First-principles data

Compound	Symmetry	System	Method	Remark	Energy of substitution [eV]
In3Ga3S2Te4	Cm	Zn substituting for Ga (site 2 of 3), 1 in 9	r2SCAN+SOC	doubtful: it includes the strain energy of another functional's geometry	0.75